Relaxed structures from a DFT study of In on P's site near the interface of pseudomorphic In0.5Ga0.5As on InP(001)

They can include metastable forms and reference structures, such as a clean host or a free molecule. Learned potentials proposed many of the starting structures, and made any amorphous part.

A periodic cell (As56Ga24In73P39, charge +1, net moment 1 μB), relaxed in r2SCAN:
192
Lattice="11.8138 0 0 0 11.8138 0 0 0 35.5036" pbc="T T T"
As 4.374 1.565 0.775
As 10.282 1.564 0.775
As 1.533 4.329 0.776
As 7.44 4.331 0.775
As 4.375 7.471 0.775
As 10.281 7.471 0.775
As 1.533 10.238 0.774
As 7.44 10.237 0.776
Ga 2.955 2.951 2.247
Ga 8.862 2.951 2.247
In 0.002 5.904 2.211
In 5.909 5.904 2.212
Ga 2.955 8.858 2.247
Ga 8.862 8.857 2.247
In 0.003 11.81 2.212
In 5.91 11.811 2.211
As 1.602 1.46 3.688
As 7.509 1.46 3.688
As 4.304 4.449 3.688
As 10.211 4.448 3.687
As 1.603 7.367 3.688
As 7.509 7.366 3.687
As 4.304 10.356 3.687
As 10.211 10.355 3.688
In 0.002 2.957 5.134
In 5.908 2.957 5.134
In 0.002 8.864 5.135
In 5.909 8.864 5.133
Ga 2.955 0.005 5.161
Ga 8.862 0.003 5.163
Ga 2.954 5.911 5.163
Ga 8.861 5.91 5.161
As 4.317 1.485 6.611
As 10.225 1.485 6.611
As 1.587 4.436 6.612
As 7.494 4.436 6.61
As 4.318 7.394 6.61
As 10.223 7.391 6.61
As 1.588 10.345 6.609
As 7.494 10.342 6.611
In 0.002 0.01 8.079
In 5.906 0.009 8.079
Ga 2.953 2.964 8.063
Ga 8.86 2.964 8.061
In 5.908 5.917 8.079
In 11.811 5.916 8.08
Ga 2.955 8.875 8.059
Ga 8.86 8.869 8.063
As 1.595 1.498 9.537
As 7.502 1.497 9.531
As 4.308 4.438 9.534
As 10.213 4.434 9.537
As 1.593 7.411 9.526
As 7.502 7.402 9.537
As 4.308 10.345 9.538
As 10.217 10.342 9.533
Ga 2.953 0.02 10.989
Ga 8.86 0.016 10.979
In 5.907 2.97 10.998
In 11.812 2.968 11.004
Ga 2.948 5.931 10.973
Ga 8.858 5.92 10.988
In 0.003 8.878 11.001
In 5.907 8.876 11.003
As 1.581 4.48 12.448
As 4.316 1.489 12.463
As 10.22 1.475 12.46
As 7.489 4.46 12.464
As 4.307 7.39 12.455
As 10.229 7.383 12.456
As 1.587 10.374 12.463
As 7.498 10.372 12.456
In 5.911 0.022 13.942
Ga 2.948 3.001 13.873
Ga 8.855 2.965 13.888
In 5.886 5.923 13.942
Ga 2.952 8.885 13.891
Ga 8.868 8.88 13.876
In 11.807 0.018 13.954
In 11.809 5.926 13.956
As 7.508 1.524 15.392
As 1.595 1.567 15.357
As 4.288 4.428 15.401
As 10.203 4.413 15.387
As 1.601 7.436 15.389
As 7.498 7.438 15.353
As 4.305 10.336 15.38
As 10.221 10.307 15.392
Ga 8.869 0.006 16.799
Ga 2.957 0.072 16.759
Ga 8.821 5.919 16.775
Ga 2.948 5.953 16.833
In 5.898 2.976 16.877
In 11.811 2.982 16.89
In 0.015 8.871 16.904
In 5.918 8.886 16.859
As 1.563 10.521 18.243
As 4.36 1.406 18.304
As 10.27 1.385 18.302
As 1.525 4.573 18.344
As 7.431 4.55 18.306
As 4.38 7.333 18.307
As 10.232 7.279 18.273
As 7.453 10.457 18.299
In 8.804 2.919 19.838
In 8.828 8.84 19.844
In 3.068 9.081 19.819
In 0.028 0.027 19.895
In 5.941 0.054 19.894
In 2.942 2.967 19.87
In 11.58 5.777 19.93
In 5.89 5.928 19.917
In 1.538 7.394 21.262
P 10.34 10.315 21.328
P 1.476 1.503 21.384
P 7.381 1.499 21.39
P 10.234 4.289 21.425
P 4.449 4.395 21.386
P 7.374 7.4 21.384
P 4.538 10.404 21.391
In 2.977 0.012 22.825
In 8.814 5.871 22.843
In 5.911 2.931 22.914
In 11.807 2.918 22.898
In 5.912 8.856 22.882
In 8.849 11.809 22.859
In 3.035 5.763 23.037
In 11.581 9.022 23.097
P 1.522 10.329 24.344
P 4.426 1.45 24.366
P 10.338 1.431 24.36
P 1.463 4.349 24.421
P 7.383 4.413 24.374
P 10.293 7.307 24.386
P 4.471 7.367 24.389
P 7.402 10.319 24.353
In 8.866 2.923 25.844
In 5.918 11.791 25.84
In 2.967 2.891 25.893
In 0.014 5.872 25.877
In 5.93 5.878 25.881
In 2.967 8.824 25.861
In 8.833 8.844 25.878
In 0.003 11.796 25.861
P 1.479 1.428 27.346
P 7.386 1.453 27.313
P 4.433 4.407 27.328
P 10.336 4.4 27.322
P 1.48 7.364 27.323
P 7.389 7.357 27.35
P 4.44 10.318 27.313
P 10.347 10.308 27.316
In -0.001 2.928 28.81
In 5.916 2.929 28.806
In 2.958 5.885 28.812
In 8.874 5.877 28.823
In 0.005 8.838 28.811
In 5.904 8.846 28.813
In 2.967 11.775 28.823
In 8.864 11.794 28.801
P 4.431 1.465 30.272
P 10.331 1.462 30.272
P 1.484 4.401 30.27
P 7.391 4.399 30.276
P 4.424 7.373 30.274
P 10.339 7.372 30.277
P 1.485 10.302 30.28
P 7.394 10.313 30.269
In 0.007 5.887 31.737
In 5.911 5.89 31.734
In 0.004 11.796 31.735
In 5.914 11.798 31.735
In 2.958 2.936 31.774
In 8.864 2.934 31.779
In 2.957 8.839 31.785
In 8.864 8.845 31.775
P 1.473 1.44 33.221
P 7.38 1.438 33.226
P 4.437 4.44 33.221
P 10.345 4.439 33.223
P 1.472 7.342 33.228
P 7.379 7.347 33.221
P 4.44 10.348 33.222
P 10.345 10.347 33.222
In 0.004 2.942 34.678
In 5.91 2.944 34.678
In 2.959 5.894 34.735
In 8.864 5.897 34.731
In 0.003 8.849 34.678
In 5.911 8.85 34.678
In 2.958 11.804 34.731
In 8.865 11.802 34.734

A periodic cell (As56Ga24In73P39, charge +2), relaxed in r2SCAN:
192
Lattice="11.8138 0 0 0 11.8138 0 0 0 35.5036" pbc="T T T"
As 4.369 1.567 0.776
As 10.277 1.567 0.775
As 1.527 4.332 0.776
As 7.434 4.334 0.776
As 4.369 7.473 0.774
As 10.276 7.473 0.776
As 1.528 10.24 0.775
As 7.435 10.239 0.777
In 0 0.003 2.212
In 5.907 0.003 2.211
Ga 2.953 2.955 2.247
Ga 8.859 2.954 2.247
In 0.001 5.909 2.212
In 5.906 5.91 2.212
Ga 2.952 8.861 2.246
Ga 8.861 8.861 2.248
As 1.604 1.463 3.69
As 7.511 1.462 3.689
As 4.305 4.452 3.688
As 10.212 4.451 3.687
As 1.604 7.369 3.689
As 7.511 7.369 3.689
As 4.305 10.358 3.686
As 10.212 10.357 3.689
In 0.005 2.963 5.133
In 5.911 2.962 5.132
In 0.005 8.868 5.134
In 5.912 8.87 5.131
Ga 2.959 0.007 5.16
Ga 8.865 0.007 5.162
Ga 2.958 5.915 5.162
Ga 8.865 5.913 5.161
As 4.325 1.487 6.611
As 10.232 1.488 6.61
As 1.595 4.439 6.614
As 7.502 4.437 6.611
As 4.326 7.396 6.609
As 10.232 7.394 6.612
As 1.596 10.345 6.61
As 7.502 10.344 6.613
In 0.011 0.014 8.075
In 5.916 0.014 8.078
Ga 2.963 2.966 8.062
Ga 8.87 2.966 8.059
In 0.008 5.921 8.08
In 5.917 5.921 8.075
Ga 2.965 8.876 8.058
Ga 8.869 8.871 8.061
As 1.607 1.497 9.536
As 7.516 1.498 9.536
As 4.323 4.44 9.534
As 10.225 4.435 9.536
As 1.613 7.411 9.533
As 7.514 7.402 9.537
As 4.321 10.347 9.539
As 10.229 10.345 9.532
Ga 2.967 0.022 10.985
Ga 8.875 0.015 10.979
In 0.012 2.969 10.998
In 5.921 2.973 10.996
Ga 2.967 5.928 10.976
Ga 8.873 5.921 10.984
In 0.016 8.882 10.995
In 5.922 8.876 10.999
As 1.598 4.475 12.448
As 4.332 1.491 12.462
As 10.237 1.477 12.462
As 7.508 4.46 12.468
As 4.333 7.389 12.462
As 10.248 7.383 12.451
As 1.603 10.376 12.464
As 7.516 10.367 12.459
In 5.927 0.022 13.933
Ga 2.965 3 13.871
Ga 8.87 2.963 13.887
In 0.013 5.925 13.946
Ga 2.971 8.885 13.883
Ga 8.892 8.874 13.873
In 0.01 0.019 13.951
In 5.916 5.923 13.95
As 7.524 1.521 15.39
As 1.615 1.564 15.364
As 4.304 4.433 15.401
As 10.226 4.415 15.389
As 1.616 7.437 15.381
As 7.545 7.431 15.372
As 4.324 10.334 15.373
As 10.238 10.307 15.393
Ga 8.882 0.003 16.797
Ga 2.978 0.062 16.758
Ga 8.866 5.909 16.801
Ga 2.965 5.964 16.823
In 5.945 8.888 16.842
In 0.006 2.974 16.884
In 5.914 2.976 16.865
In 0.04 8.873 16.895
As 1.574 10.517 18.249
As 4.382 1.4 18.294
As 10.284 1.381 18.302
As 7.448 4.547 18.305
As 1.548 4.573 18.343
As 4.407 7.338 18.29
As 10.293 7.288 18.322
As 7.47 10.452 18.296
In 8.805 2.905 19.831
In 3.113 9.082 19.807
In 0.032 0.018 19.898
In 5.956 0.051 19.885
In 2.944 2.937 19.854
In 5.908 5.936 19.903
In 8.836 8.843 19.852
In 11.594 5.692 19.954
In 1.531 7.439 21.248
P 10.338 10.318 21.335
P 1.474 1.5 21.383
P 7.378 1.501 21.389
P 10.215 4.269 21.449
P 4.45 4.388 21.352
P 7.376 7.402 21.382
P 4.545 10.418 21.389
In 2.967 0.007 22.826
In 5.905 2.922 22.919
In 11.789 2.885 22.905
In 8.8 5.875 22.854
In 5.908 8.858 22.871
In 8.834 11.804 22.869
In 3.057 5.654 23.053
In 11.563 9.006 23.105
P 4.407 7.374 24.335
P 1.502 10.329 24.337
P 10.313 1.425 24.37
P 4.41 1.452 24.362
P 1.424 4.344 24.422
P 7.359 4.418 24.371
P 10.268 7.308 24.398
P 7.381 10.317 24.355
In 5.9 11.792 25.846
In 2.954 2.885 25.902
In 8.843 2.927 25.853
In 5.889 5.879 25.864
In 11.803 5.883 25.893
In 2.937 8.828 25.863
In 8.809 8.848 25.889
In 11.794 11.79 25.866
P 1.457 1.429 27.342
P 7.367 1.454 27.314
P 4.41 4.413 27.323
P 10.315 4.401 27.323
P 1.463 7.366 27.328
P 7.347 7.358 27.334
P 4.419 10.317 27.306
P 10.327 10.306 27.32
In 5.898 2.933 28.809
In 11.793 2.93 28.816
In 2.94 5.888 28.822
In 8.843 5.88 28.817
In 5.881 8.849 28.818
In 11.8 8.84 28.82
In 2.95 11.776 28.824
In 8.847 11.797 28.808
P 4.413 1.467 30.267
P 10.315 1.464 30.273
P 1.467 4.401 30.27
P 7.373 4.402 30.274
P 4.408 7.376 30.277
P 10.314 7.373 30.27
P 1.47 10.305 30.28
P 7.377 10.314 30.267
In 5.897 5.895 31.739
In 11.801 5.891 31.736
In 5.9 11.802 31.737
In 11.805 11.8 31.739
In 2.945 2.938 31.778
In 8.85 2.938 31.782
In 2.943 8.844 31.79
In 8.848 8.848 31.778
P 1.462 1.442 33.222
P 7.368 1.441 33.225
P 4.425 4.442 33.221
P 10.332 4.442 33.222
P 1.457 7.345 33.225
P 7.368 7.35 33.222
P 10.332 10.349 33.221
P 4.428 10.351 33.222
In 5.901 2.948 34.68
In 11.809 2.947 34.679
In 2.947 5.898 34.734
In 8.855 5.901 34.733
In 5.903 8.855 34.68
In 11.807 8.854 34.68
In 2.949 11.808 34.734
In 8.856 11.806 34.734

A periodic cell (As56Ga24In73P39, charge +3, net moment 1 μB), relaxed in r2SCAN:
192
Lattice="11.8138 0 0 0 11.8138 0 0 0 35.5036" pbc="T T T"
As 4.375 1.569 0.771
As 10.283 1.57 0.771
As 1.536 4.33 0.771
As 7.444 4.332 0.77
As 4.376 7.477 0.771
As 10.281 7.476 0.771
As 1.537 10.239 0.771
As 7.443 10.238 0.771
Ga 2.955 2.952 2.247
Ga 8.862 2.952 2.247
In 0.002 5.904 2.203
In 5.909 5.905 2.203
Ga 2.956 8.859 2.247
Ga 8.862 8.858 2.247
In 0.002 11.812 2.203
In 5.909 11.811 2.202
As 1.602 1.457 3.682
As 7.509 1.456 3.682
As 4.303 4.454 3.682
As 10.21 4.454 3.682
As 1.602 7.363 3.682
As 7.508 7.363 3.682
As 4.303 10.361 3.682
As 10.21 10.36 3.682
In 5.905 2.956 5.129
In 11.812 2.956 5.13
In -0.001 8.862 5.129
In 5.905 8.863 5.13
Ga 2.952 0.004 5.167
Ga 8.859 0.003 5.168
Ga 2.952 5.91 5.168
Ga 8.858 5.91 5.167
As 4.313 1.489 6.606
As 10.221 1.489 6.607
As 1.584 4.432 6.607
As 7.49 4.431 6.606
As 4.313 7.396 6.607
As 10.219 7.396 6.605
As 1.583 10.339 6.604
As 7.491 10.338 6.607
In 5.902 0.007 8.078
In 11.81 0.007 8.078
Ga 2.948 2.962 8.071
Ga 8.855 2.962 8.07
In 5.902 5.914 8.078
In 11.805 5.914 8.078
Ga 2.948 8.872 8.07
Ga 8.855 8.867 8.071
As 1.589 1.491 9.533
As 7.495 1.491 9.531
As 4.302 4.438 9.533
As 10.208 4.438 9.534
As 1.585 7.402 9.528
As 7.495 7.395 9.533
As 4.302 10.347 9.534
As 10.21 10.344 9.532
Ga 2.946 0.016 10.993
Ga 8.852 0.012 10.988
In 5.899 2.964 11
In 11.805 2.964 11
Ga 2.941 5.924 10.982
Ga 8.85 5.917 10.994
In 5.9 8.872 10.999
In 11.805 8.874 11.003
As 1.575 4.465 12.449
As 4.301 7.389 12.449
As 4.309 1.482 12.463
As 10.213 1.477 12.457
As 7.484 4.453 12.462
As 10.213 7.384 12.459
As 1.578 10.368 12.46
As 7.486 10.365 12.454
In 5.903 0.017 13.945
In 11.798 0.015 13.947
Ga 2.944 2.989 13.877
Ga 8.847 2.959 13.891
In 5.877 5.916 13.932
In 11.797 5.917 13.946
Ga 2.946 8.88 13.887
Ga 8.85 8.879 13.884
As 1.59 1.548 15.362
As 7.5 1.517 15.393
As 4.291 4.415 15.392
As 10.195 4.411 15.383
As 1.592 7.428 15.374
As 7.477 7.428 15.357
As 4.295 10.328 15.383
As 10.202 10.317 15.385
Ga 8.854 0.006 16.809
Ga 2.96 0.064 16.768
Ga 2.934 5.933 16.798
Ga 8.8 5.904 16.77
In 5.896 2.966 16.881
In 11.788 2.958 16.877
In 5.908 8.888 16.867
In 11.812 8.866 16.866
As 10.199 7.311 18.24
As 1.515 10.517 18.239
As 4.358 1.397 18.312
As 10.259 1.382 18.312
As 1.551 4.533 18.313
As 7.43 4.54 18.31
As 4.375 7.277 18.306
As 7.442 10.45 18.311
In 3.118 9.106 19.7
In 11.568 5.753 19.776
In 0.011 0.036 19.918
In 5.927 0.04 19.911
In 8.817 2.932 19.858
In 2.95 2.952 19.889
In 5.911 5.912 19.939
In 8.824 8.85 19.865
In 1.556 7.337 21.27
P 10.347 10.311 21.343
P 1.476 1.503 21.39
P 7.38 1.496 21.392
P 10.286 4.342 21.409
P 4.453 4.393 21.395
P 7.378 7.402 21.39
P 4.493 10.361 21.402
In 2.97 0.021 22.843
In 8.832 5.885 22.848
In 8.854 0.004 22.873
In 0.006 2.933 22.899
In 5.926 2.931 22.93
In 5.925 8.853 22.898
In 3.105 5.758 23.092
In 11.602 9.054 23.128
P 10.347 1.449 24.354
P 4.436 1.451 24.366
P 1.473 4.37 24.416
P 7.402 4.421 24.369
P 10.316 7.316 24.38
P 4.496 7.384 24.42
P 1.536 10.345 24.37
P 7.406 10.328 24.354
In 0.003 0.005 25.874
In 2.98 2.9 25.896
In 8.876 2.931 25.854
In 0.024 5.883 25.891
In 5.959 5.875 25.9
In 2.975 8.834 25.89
In 8.846 8.855 25.878
In 5.925 11.797 25.852
P 1.489 1.445 27.347
P 7.395 1.461 27.314
P 4.445 4.412 27.328
P 10.345 4.407 27.325
P 1.487 7.37 27.334
P 4.451 10.329 27.324
P 10.353 10.319 27.315
P 7.409 7.367 27.352
In 0.007 2.938 28.817
In 5.924 2.934 28.811
In 2.969 5.888 28.817
In 8.886 5.884 28.83
In 0.009 8.849 28.816
In 5.917 8.851 28.819
In 2.974 11.786 28.828
In 8.87 11.802 28.806
P 4.438 1.473 30.275
P 10.338 1.469 30.272
P 1.493 4.407 30.273
P 7.399 4.406 30.275
P 4.434 7.379 30.274
P 10.347 7.381 30.28
P 1.492 10.311 30.28
P 7.403 10.319 30.272
In 0.014 5.894 31.736
In 5.918 5.894 31.733
In 0.009 11.803 31.733
In 5.92 11.803 31.734
In 2.964 2.941 31.776
In 8.869 2.939 31.777
In 2.963 8.845 31.78
In 8.87 8.85 31.777
P 1.477 1.444 33.221
P 7.385 1.443 33.224
P 4.443 4.446 33.221
P 10.35 4.445 33.22
P 1.479 7.349 33.226
P 7.384 7.351 33.22
P 4.444 10.353 33.22
P 10.35 10.353 33.222
In 0.007 2.946 34.671
In 5.913 2.946 34.672
In 2.962 5.898 34.729
In 8.867 5.899 34.725
In 0.006 8.853 34.672
In 5.913 8.853 34.671
In 2.961 11.806 34.725
In 8.868 11.806 34.728

A periodic cell (As56Ga24In73P39, charge +4), relaxed in r2SCAN:
192
Lattice="11.8138 0 0 0 11.8138 0 0 0 35.5036" pbc="T T T"
As 4.355 1.587 0.765
As 10.262 1.586 0.764
As 1.518 4.348 0.766
As 7.424 4.348 0.766
As 4.355 7.494 0.763
As 10.261 7.494 0.765
As 1.518 10.255 0.765
As 7.425 10.255 0.766
In 5.89 0.02 2.196
In 11.797 0.019 2.197
Ga 2.936 2.971 2.244
Ga 8.842 2.97 2.243
In 5.889 5.926 2.196
In 11.797 5.926 2.197
Ga 2.936 8.877 2.243
Ga 8.842 8.878 2.244
As 1.593 1.467 3.679
As 7.5 1.465 3.679
As 4.294 4.466 3.678
As 10.201 4.466 3.677
As 1.594 7.372 3.679
As 7.499 7.372 3.679
As 4.294 10.373 3.676
As 10.202 10.372 3.678
In 5.894 2.971 5.128
In 11.8 2.972 5.128
In 5.894 8.879 5.127
In 11.802 8.878 5.127
Ga 2.943 0.02 5.168
Ga 8.85 0.017 5.17
Ga 2.942 5.925 5.17
Ga 8.848 5.924 5.169
As 4.319 1.491 6.605
As 10.226 1.49 6.605
As 1.59 4.43 6.605
As 7.496 4.429 6.603
As 4.32 7.398 6.605
As 10.226 7.396 6.604
As 1.591 10.338 6.601
As 7.496 10.336 6.604
In 5.904 0.012 8.081
In 11.812 0.012 8.079
Ga 2.952 2.967 8.078
Ga 8.858 2.966 8.077
In 5.904 5.919 8.08
In 11.808 5.918 8.082
Ga 2.953 8.878 8.075
Ga 8.859 8.872 8.076
As 1.607 1.478 9.531
As 7.514 1.479 9.531
As 4.322 4.429 9.533
As 10.228 4.426 9.535
As 1.609 7.39 9.525
As 7.515 7.384 9.531
As 4.323 10.337 9.536
As 10.229 10.335 9.531
Ga 2.963 0.01 11.002
Ga 8.871 0.006 10.998
In 0.006 2.955 11.009
In 5.913 2.958 11.006
Ga 2.962 5.92 10.992
Ga 8.868 5.912 11.001
In 0.007 8.867 11.005
In 5.917 8.864 11.008
As 1.604 4.447 12.447
As 4.336 1.467 12.465
As 10.243 1.456 12.464
As 7.511 4.436 12.462
As 4.335 7.37 12.459
As 10.249 7.363 12.457
As 1.607 10.348 12.459
As 7.521 10.343 12.457
In 5.927 0.001 13.947
Ga 8.873 2.947 13.898
Ga 2.967 2.976 13.888
Ga 2.973 8.865 13.896
Ga 8.889 8.86 13.894
In 0.014 5.902 13.955
In 5.911 5.901 13.953
In 0.012 11.808 13.961
As 1.623 1.523 15.368
As 7.531 1.497 15.388
As 4.308 4.409 15.401
As 10.23 4.391 15.387
As 1.62 7.412 15.379
As 7.537 7.403 15.369
As 4.329 10.307 15.38
As 10.248 10.282 15.4
Ga 2.985 0.03 16.779
Ga 2.96 5.935 16.827
Ga 8.865 5.891 16.801
Ga 8.889 11.799 16.802
In 0.01 2.946 16.883
In 5.917 2.953 16.868
In 0.043 8.843 16.906
In 5.944 8.866 16.858
As 4.386 1.381 18.296
As 10.293 1.357 18.301
As 1.543 4.545 18.332
As 7.455 4.523 18.297
As 4.405 7.302 18.3
As 10.287 7.261 18.311
As 7.478 10.431 18.295
As 1.588 10.465 18.28
In 8.815 2.888 19.827
In 3.18 9.075 19.833
In 0.044 0.004 19.902
In 5.969 0.04 19.883
In 2.943 2.925 19.852
In 11.586 5.671 19.944
In 5.935 5.921 19.904
In 8.85 8.828 19.853
In 1.492 7.429 21.213
P 4.464 4.378 21.337
P 10.345 10.312 21.331
P 1.481 1.492 21.38
P 7.385 1.492 21.383
P 10.212 4.255 21.442
P 7.387 7.395 21.381
P 4.569 10.423 21.413
In 2.976 0.017 22.834
In 5.925 2.917 22.918
In 11.8 2.888 22.893
In 8.813 5.871 22.851
In 5.944 8.862 22.879
In 8.847 11.812 22.868
In 3.17 5.634 23.095
In 11.559 9.047 23.133
P 1.515 10.344 24.346
P 10.326 1.437 24.366
P 4.418 1.465 24.361
P 1.432 4.384 24.384
P 7.368 4.424 24.368
P 10.28 7.314 24.387
P 4.436 7.401 24.352
P 7.398 10.332 24.359
In 8.852 2.936 25.848
In 5.907 11.805 25.844
In 2.959 2.91 25.885
In 0 5.901 25.889
In 5.912 5.885 25.873
In 2.94 8.842 25.874
In 8.824 8.86 25.886
In 11.8 11.808 25.869
P 1.462 1.457 27.331
P 7.372 1.469 27.31
P 4.413 4.429 27.317
P 10.323 4.416 27.313
P 1.467 7.378 27.33
P 7.361 7.375 27.333
P 4.426 10.333 27.305
P 10.335 10.321 27.319
In 5.9 2.947 28.798
In 11.796 2.949 28.808
In 2.945 5.9 28.817
In 8.853 5.893 28.809
In 5.886 8.864 28.811
In 11.803 8.856 28.816
In 2.953 11.798 28.811
In 8.849 11.811 28.8
P 4.413 1.487 30.262
P 10.315 1.482 30.265
P 1.466 4.418 30.267
P 7.373 4.419 30.265
P 4.409 7.393 30.271
P 10.315 7.389 30.267
P 1.471 10.327 30.271
P 7.377 10.331 30.263
In 5.896 0.005 31.721
In 11.802 0.004 31.725
In 5.896 5.91 31.724
In 11.799 5.907 31.725
In 2.941 2.953 31.766
In 8.846 2.954 31.767
In 2.94 8.862 31.773
In 8.845 8.863 31.766
P 1.455 1.46 33.215
P 7.36 1.46 33.216
P 4.42 4.461 33.212
P 10.326 4.46 33.214
P 1.452 7.365 33.217
P 7.361 7.367 33.216
P 4.422 10.371 33.213
P 10.327 10.368 33.212
In 2.94 0.01 34.717
In 8.846 0.009 34.717
In 5.891 2.965 34.663
In 11.799 2.964 34.663
In 2.938 5.915 34.717
In 8.845 5.916 34.718
In 5.892 8.873 34.663
In 11.797 8.871 34.664

A periodic cell (As56Ga24In73P39, charge +2), relaxed in HSE06:
192
Lattice="11.8138 0 0 0 11.8138 0 0 0 35.5036" pbc="T T T"
As 4.373 1.563 0.757
As 10.28 1.562 0.756
As 1.527 4.338 0.757
As 7.434 4.339 0.757
As 4.373 7.469 0.756
As 10.28 7.469 0.757
As 1.527 10.246 0.756
As 7.435 10.245 0.757
In 0 0 2.199
In 5.907 0.001 2.198
Ga 2.953 2.954 2.231
Ga 8.86 2.953 2.231
In 0 5.907 2.199
In 5.906 5.907 2.199
Ga 2.953 8.86 2.231
Ga 8.86 8.86 2.231
As 1.598 1.462 3.675
As 7.505 1.461 3.676
As 4.308 4.448 3.676
As 10.216 4.447 3.674
As 1.598 7.369 3.676
As 7.505 7.368 3.675
As 4.309 10.355 3.674
As 10.216 10.354 3.676
Ga 2.956 0.004 5.149
In 0.002 2.958 5.123
In 5.909 2.957 5.124
Ga 8.862 5.91 5.15
In 0.003 8.864 5.125
In 5.91 8.865 5.122
Ga 8.863 0.003 5.151
Ga 2.955 5.911 5.151
As 4.325 1.483 6.604
As 10.232 1.483 6.603
As 1.586 4.434 6.605
As 7.494 4.433 6.603
As 4.326 7.391 6.602
As 10.232 7.389 6.603
As 1.588 10.342 6.602
As 7.494 10.34 6.604
In 0.006 0.008 8.069
In 5.911 0.007 8.071
Ga 2.958 2.961 8.055
Ga 8.865 2.96 8.055
In 0.003 5.914 8.072
In 5.912 5.915 8.069
Ga 2.961 8.87 8.053
Ga 8.865 8.866 8.056
As 1.597 1.491 9.534
As 7.505 1.491 9.533
As 4.321 4.434 9.531
As 10.225 4.43 9.535
As 1.599 7.402 9.528
As 7.504 7.396 9.534
As 4.321 10.341 9.537
As 10.228 10.339 9.531
Ga 2.962 0.015 10.984
Ga 8.869 0.009 10.978
In 0.005 2.961 10.997
In 5.915 2.965 10.993
Ga 2.96 5.922 10.973
Ga 8.865 5.914 10.983
In 0.012 8.873 10.992
In 5.917 8.871 10.997
As 4.33 1.484 12.466
As 10.235 1.47 12.466
As 1.589 4.464 12.454
As 7.495 4.452 12.47
As 4.328 7.383 12.461
As 10.244 7.378 12.456
As 1.593 10.365 12.465
As 7.506 10.361 12.463
In 5.922 0.017 13.937
Ga 2.959 2.987 13.88
Ga 8.864 2.957 13.89
In 0.005 5.916 13.945
In 5.904 5.916 13.946
Ga 2.966 8.879 13.886
Ga 8.884 8.869 13.88
In 0.006 0.009 13.95
As 1.605 1.542 15.378
As 7.515 1.513 15.401
As 4.3 4.428 15.411
As 10.224 4.408 15.395
As 1.605 7.428 15.388
As 7.525 7.42 15.374
As 4.324 10.328 15.386
As 10.24 10.301 15.406
Ga 2.973 0.046 16.778
Ga 8.855 5.904 16.8
Ga 2.951 5.954 16.831
In 5.944 8.883 16.848
Ga 8.88 11.812 16.806
In 0.006 2.966 16.884
In 5.907 2.971 16.87
In 0.034 8.86 16.899
As 4.376 1.402 18.314
As 10.287 1.378 18.316
As 7.444 4.533 18.317
As 4.404 7.332 18.307
As 10.282 7.279 18.328
As 7.467 10.441 18.315
As 1.574 10.482 18.289
As 1.529 4.561 18.356
In 8.8 2.893 19.837
In 3.19 9.11 19.826
In 0.037 0.02 19.905
In 5.958 0.054 19.889
In 2.928 2.937 19.859
In 5.925 5.942 19.903
In 8.839 8.835 19.86
In 11.546 5.657 19.953
In 1.47 7.451 21.128
P 4.456 4.391 21.346
P 10.341 10.319 21.342
P 1.474 1.498 21.395
P 7.378 1.494 21.399
P 7.381 7.402 21.395
P 4.566 10.439 21.431
P 10.19 4.25 21.468
In 2.969 0.025 22.844
In 8.841 0.002 22.876
In 5.918 2.923 22.918
In 11.791 2.889 22.902
In 8.8 5.877 22.863
In 5.939 8.87 22.884
In 3.198 5.6 23.145
In 11.52 9.082 23.173
P 10.323 1.435 24.378
P 4.415 1.469 24.371
P 1.424 4.38 24.4
P 7.361 4.424 24.38
P 10.275 7.313 24.4
P 4.433 7.406 24.362
P 1.513 10.344 24.357
P 7.395 10.331 24.37
In 2.954 2.906 25.898
In 8.848 2.935 25.856
In 5.909 5.889 25.885
In 11.811 5.902 25.903
In 2.934 8.84 25.887
In 8.818 8.856 25.899
In 5.904 11.806 25.851
In 11.8 11.808 25.882
P 1.464 1.451 27.341
P 7.373 1.464 27.315
P 4.413 4.423 27.323
P 10.323 4.411 27.318
P 1.468 7.373 27.339
P 7.361 7.369 27.343
P 4.426 10.328 27.308
P 10.335 10.316 27.324
In 5.902 2.941 28.807
In 11.798 2.944 28.818
In 2.948 5.893 28.828
In 8.855 5.887 28.82
In 5.886 8.859 28.821
In 11.803 8.852 28.828
In 2.955 11.791 28.822
In 8.851 11.806 28.808
P 4.42 1.475 30.263
P 10.321 1.471 30.266
P 1.471 4.41 30.268
P 7.378 4.41 30.266
P 4.415 7.383 30.273
P 10.321 7.378 30.269
P 1.476 10.318 30.272
P 7.382 10.322 30.263
In 5.902 5.899 31.735
In 11.806 5.897 31.736
In 5.903 11.808 31.732
In 11.808 11.807 31.735
In 2.948 2.943 31.771
In 8.852 2.943 31.772
In 2.946 8.852 31.78
In 8.851 8.853 31.771
P 1.466 1.448 33.21
P 7.372 1.448 33.211
P 4.429 4.444 33.208
P 10.335 4.443 33.21
P 1.463 7.353 33.213
P 7.372 7.356 33.21
P 4.432 10.354 33.209
P 10.336 10.351 33.208
In 11.81 2.949 34.668
In 5.903 2.95 34.667
In 2.95 5.901 34.717
In 8.857 5.903 34.717
In 5.904 8.857 34.668
In 11.809 8.857 34.668
In 2.951 11.81 34.717
In 8.858 11.809 34.717
